| formula | symmetry | theory | bulk modulus B<sub>0</sub> [GPa] |
|---|---|---|---|
| Sc<sub>5</sub>NiAg<sub>4</sub> | P4/mmm, #123 | r²SCAN | 93 |
| TaNbAu<sub>8</sub> | P4/m, #83 | MACE-MPA-0 (machine-learned potential) | 165 |